DFT results

Task: estimate the transition-state theory on rev-vdW-DF2//r2SCAN+rVV10 result for the reaction Hf(NMe2)4 → C8H23HfN4* + H* (by C-H scission; Hf(NMe2)4 = tetrakis(dimethylamido)hafnium) at a full inhibitor layer of CF3C2H4SH (bound by CF3C2H4SH → C3H4SF3* + ½ H2; 6.1 per nm²), less one molecule per cell, on bare tungsten(110) (1.48 nm² cell, gas at 10 Pa) (remark: not checked against measurements; the reference layer relaxed to a lower form; with estimated vibrations).
Answer: Arrhenius activation energy of the reaction from the adsorbed state (250 °C) 2.56 eV, log10 of the rate constant of the reaction from the adsorbed state in s⁻¹ (250 °C) -16.2, log10 of the reverse rate constant in s⁻¹ (250 °C) -3.1 and log10 of the reaction probability per collision (250 °C) -31.6

Task: estimate the transition-state theory on r2SCAN+rVV10 result for the reaction HfCl4 → HfCl3* + Cl* at a full inhibitor layer of benzoic acid (bound by PhCOOH + OH* → C7H5O2* + H2O; 5.0 per nm²), less one molecule per cell, on non-crystalline HfO2 with 6.7 surface OH groups per square nanometer (1.19 nm² cell, gas at 10 Pa) (remark: not checked against measurements; from a constrained structure, not a true saddle; one patch of a glass that a learned potential made; the product can fall back, so it assumes a further step that takes 1 s; the top may be a constrained point on the way into the layer; with estimated vibrations).
Answer: log10 of the net rate per site in s⁻¹, ignoring competing reactions (150 °C) -5.7, log10 of the net rate per site in s⁻¹, ignoring competing reactions (250 °C) -7.2 and log10 of the net rate per site in s⁻¹, ignoring competing reactions (350 °C) -8.2

Q: What does transition-state theory on optB88-vdW//r2SCAN+rVV10 give for the reaction [C6H5N]H* + Ru(EtCp)(NC4H4) → [C6H5N]Ru(NC4H4)* + EtCpH (Ru(EtCp)(NC4H4) = (ethylcyclopentadienyl)(pyrrolyl)ruthenium) at a full inhibitor layer of aniline (bound by aniline → C6H6N* + ½ H2; 4.5 per nm²), less one molecule per cell, on bare TiN(100) (1.78 nm² cell, gas at 10 Pa) (remark: not checked against measurements; from a constrained structure, not a true saddle; with estimated vibrations)?
A: The log10 of the rate constant of the reaction from the adsorbed state in s⁻¹ (250 °C) is -15.4.

Task: estimate the transition-state theory on rev-vdW-DF2//r2SCAN+rVV10 result for tricarbonyl(trimethylenemethane)ruthenium adsorbed on a full inhibitor layer of (3-aminopropyl)triethoxysilane (bound by APTES + H* → SiC7H18NO2* + C2H6O; 0.7 per nm²) on methyl-terminated amorphous SiO2 with residual OH (2.8 Si-CH3 and 1.4 OH per nm²), a model of SiOCH (1.45 nm² cell) (remark: not checked against measurements; one patch of a glass that a learned potential made; the slab may have a lower form; with estimated vibrations).
Answer: Arrhenius activation energy of molecular desorption (250 °C) 0.49 eV, log10 of the rate constant of molecular desorption in s⁻¹ (150 °C) 11.7 and log10 of the rate constant of molecular desorption in s⁻¹ (250 °C) 12.8